compound; space group; case; theory; result
ZrV5Sn2; P-4m2; -; optB88-vdW; theoretical band-gap energy 0.00 eV
ordered RbSrAs0.5Sb0.5; P4mm; with the lattice vectors of Rb2Ca2AsSb; M06; theoretical minimum direct band gap 2.489 eV
ordered CsPbI2Cl0.5Br0.5; Amm2; -; BEEF-vdW; average volume per atom 48.0 Å3/atom
ordered ZrSiSe0.5S0.5; P4mm; -; r2SCAN meta-GGA; theoretical band-gap energy 0.00 eV
InGaSe2I2; Cm; -; PET-OMat-S+D3(BJ) (machine-learned potential); average volume per atom 32.6 Å3/atom
Ta2RuAl3; P6_3/mmc; -; PBEsol+DMFT; "maximum dynamically screened moment of a d shell in the paramagnetic state 0.120 Bohr magnetons; largest instantaneous d-shell magnetic moment 1.452 Bohr magnetons; mass enhancement factor 1.053"
HfPbGe2O8; Cmmm; -; r2SCAN meta-GGA; ΔEf -2.06 eV per atom
Pd4Si; Cmmm; -; DFT-LDA; average DOS within approximately ±0.2 eV of the Fermi level 0.438 states/eV per atom